Calculated properties

| compound | case | functional | surface energy [J/m²] |
|---|---|---|---|
| β-GaO2H | (010)-oriented surface | r²SCAN | 0.71 |